Calculated properties

DFT-r2SCAN run on Ga2AlNP2 (Imm2), -3% biaxial strain in the (001) plane, other dimensions held finished: E_strained − E_unstrained = 26.73 meV atom⁻¹, average in-plane stress (tensile positive) = -9.076 GPa
MACE-MPA-0+D3(BJ) (machine-learned potential) run on CsLiCdSe2 (I-4m2) finished: E_f = -1.09 eV per atom